DFT results

According to r2SCAN, monoclinic Nb4ZnSi7 (niobium zinc silicide) [C2, no. 5] has a formation energy from the elements of -0.46 eV/atom.
According to r2SCAN+rVV10, monoclinic RbBi2VO6 (rubidium bismuth vanadium oxide) [Cc, no. 9] has a modulus of rigidity (G) of 24 GPa and a modulus of elasticity of 61 GPa.
According to r2SCAN, NbGe6 [Cmcm] has a magnetic moment per atom of 0.00 μB per atom.
According to r2SCAN, rhombohedral CoGe7 (cobalt germanide) [R-3m, no. 166] has an average volume per atom of 19.6 Å³/atom.
According to r2SCAN+rVV10, PtHf2S5 [C2/m] has a magnetic moment per atom of 0.00 μB per atom.
At the r2SCAN level, tetragonal YZr2Se (yttrium zirconium selenide) [P4/nmm, no. 129] shows a formation energy from the elements of -0.90 eV/atom.
According to r2SCAN, hexagonal Ti2SiC [P63/mmc, no. 194] has a formation energy from the elements of -0.86 eV/atom.
At the r2SCAN level, monoclinic AlScSiO5 [P21/c, no. 14] shows an average volume per atom of 12.7 Å³/atom.
At the r2SCAN+rVV10 level, monoclinic SnS3 (tin sulfide) [P21/m, no. 11] shows a formation energy from the elements of -0.33 eV/atom.
At the r2SCAN+rVV10 level, orthorhombic Cr2SnSe5 (chromium tin selenide) [Fddd, no. 70] shows a volumetric mass density of 5.63 g/cm^3 and an E_coh per atom of 3.73 eV/atom.
According to r2SCAN+U, monoclinic GaCoGeO5 [Cc, no. 9] has a formation energy from the elements of -1.73 eV/atom.
At the r2SCAN+U level, orthorhombic Ca4V3O7 (calcium vanadium oxide) [Immm, no. 71] shows a highest magnetic moment on any atom of 1.64 μB, a magnetization of 0.00 T and an E(lowest non-FM order) − E(FM) of -201 meV per magnetic atom.